Calculated properties

Crystal  Space group  System  Theory  Remark  ¹⁷⁵Lu isotropic hyperfine parameter a [MHz]  Anisotropic ¹⁷⁵Lu hyperfine constant b (A∥ = a + 2b) [MHz]
HfO2  #29  Lu-on-Hf substitution (LuHf), charge 0, spin 1/2, about C1 symmetry, nucleus: Lu with 7 O at 2.13 to 2.43 Å, part of the defect, 4.66 Å from the atom with the most spin  r2SCAN on HSE06 geometries  a lower, rearranged state exists; the defect's images may have set the spin's place; the electron may be partly the host's own; the isotropic part lacks core polarization  3.52  12.0